At the Boltzmann equation in PET-MAD, on a structure that the potential relaxed and DFT didn't level, LaBiO3 in R3c (temperature: 300) shows a MLIP-BTE ⟨κ_lat⟩ at 300 K of 1.81 W/m-K, a lattice thermal conductivity along the most conductive direction at 300 K from the Boltzmann transport equation with a machine-learned potential of 1.94 W/m-K, a min. principal κ_L (300 K, BTE, MLIP) of 1.54 W/m-K, a ratio of maximum to minimum directional lattice thermal conductivity at 300 K from the Boltzmann transport equation with a machine learning interatomic potential of 1.26, an average lattice thermal conductivity without isotope scattering at 300 K from the Boltzmann transport equation with a machine-learned interatomic potential of 1.81 W/m-K and a mean relative phonon linewidth at 300 K (BTE, machine-learning potential) of 7.65 %.
At the Boltzmann equation in PET-OMat, on a structure that the potential relaxed and DFT didn't level, NiSnSi₂O₇ in C2 (temperature: 300) shows a MLIP-BTE ⟨κ_lat⟩ at 300 K of 4.17 W/m-K, a lattice thermal conductivity along the most conductive direction at 300 K from the Boltzmann transport equation with a machine-learned potential of 5.00 W/m-K, a min. principal κ_L (300 K, BTE, MLIP) of 3.38 W/m-K, a ratio of maximum to minimum directional lattice thermal conductivity at 300 K from the Boltzmann transport equation with a machine learning interatomic potential of 1.48, an average lattice thermal conductivity without isotope scattering at 300 K from the Boltzmann transport equation with a machine-learned interatomic potential of 4.20 W/m-K and a mean relative phonon linewidth at 300 K (BTE, machine-learning potential) of 2.60 %.
Measurements on CdSnP2 (chalcopyrite, I-42d) find a thermal conductivity of 14 W/(m K) (300 K). According to Boltzmann equation in PET-MAD, on a structure that the potential relaxed and DFT didn't, CdSnP₂ in P4̄m2 (temperature: 300) has a MLIP-BTE ⟨κ_lat⟩ at 300 K of 20.98 W/m-K, a lattice thermal conductivity along the most conductive direction at 300 K from the Boltzmann transport equation with a machine-learned potential of 21.40 W/m-K, a min. principal κ_L (300 K, BTE, MLIP) of 20.14 W/m-K, a ratio of maximum to minimum directional lattice thermal conductivity at 300 K from the Boltzmann transport equation with a machine learning interatomic potential of 1.06, an average lattice thermal conductivity without isotope scattering at 300 K from the Boltzmann transport equation with a machine-learned interatomic potential of 22.47 W/m-K and a mean relative phonon linewidth at 300 K (BTE, machine-learning potential) of 0.45 %.
According to Boltzmann equation in PET-OMat, on a structure that the potential relaxed and DFT didn't, inverse spinel NiAl₂O₄ in Imma (temperature: 300) (remark: without scattering by spins) has a MLIP-BTE ⟨κ_lat⟩ at 300 K of 31.58 W/m-K, a lattice thermal conductivity along the most conductive direction at 300 K from the Boltzmann transport equation with a machine-learned potential of 32.10 W/m-K, a min. principal κ_L (300 K, BTE, MLIP) of 30.97 W/m-K, a ratio of maximum to minimum directional lattice thermal conductivity at 300 K from the Boltzmann transport equation with a machine learning interatomic potential of 1.04, an average lattice thermal conductivity without isotope scattering at 300 K from the Boltzmann transport equation with a machine-learned interatomic potential of 32.35 W/m-K and a κ_ph(300 K) along a from Boltzmann transport with a machine-learned force field of 30.97 W/m-K.